When 2H-PbI$_2$ [P$\bar{3}$m1, trigonal] (biaxially strained by -2.25% in the (0001) plane) is calculated with GW (G0W0@LDA), the computed energy gap is 3.13 eV. Experiment gives unstrained PbI2 (hexagonal, P-3m1) a band gap of 2.32 eV (298 K).